First-principles data

formula  system  theory  remark  result
2H-WSe2 (P63/mmc) with Sb on 1% of the Se sites (3.2×10²⁰ cm⁻³)  bulk layered crystal, periodic array of neutral dopants, at the undoped r2SCAN+rVV10 lattice, no spin-orbit coupling  LAK on r2SCAN+rVV10 geometries  not checked against measurements  conduction valley energy at k = K + 0.25(H − K) relative to the CBM in the undoped host 0.260 eV; shift on doping of the conduction valley located 0.25 of the way from K to H relative to the conduction band minimum 0.005 eV; depth of the K valence valley below the VBM, undoped host 0.223 eV; change in the K-point valence valley depth below the VBM due to doping -0.048 eV
Br-doped 2H-MoSe2 (P63/mmc) with 1% of Se sites substituted (3.2×10²⁰ cm⁻³)  bulk layered structure, periodically repeated neutral impurities, r2SCAN+rVV10 lattice of the pure host, spin-orbit coupling not included  TASK on r2SCAN+rVV10 geometries  not checked against measurements; its carriers are neither clearly free nor bound  conduction valley energy at k = K + 0.25(H − K) relative to the CBM in the undoped host 0.032 eV; depth of the K valence valley below the VBM, undoped host 0.330 eV; change in the K-point valence valley depth below the VBM due to doping -0.007 eV
F-doped 2H-MoSe2 (P63/mmc, 6.25% of Se sites substituted, 2.0×10²¹ cm⁻³)  bulk layered material, dopants in the neutral charge state, periodically repeated, pristine-host r2SCAN+rVV10 cell, Cs (m) point symmetry at the dopant site, without SOC  TASK on r2SCAN+rVV10 geometries  not checked against measurements; another form is close in energy, and other methods may prefer it  conduction valley energy at k = K + 0.25(H − K) relative to the CBM in the undoped host 0.033 eV; shift on doping of the conduction valley located 0.25 of the way from K to H relative to the conduction band minimum -0.115 eV; depth of the K valence valley below the VBM, undoped host 0.329 eV; change in the K-point valence valley depth below the VBM due to doping 0.005 eV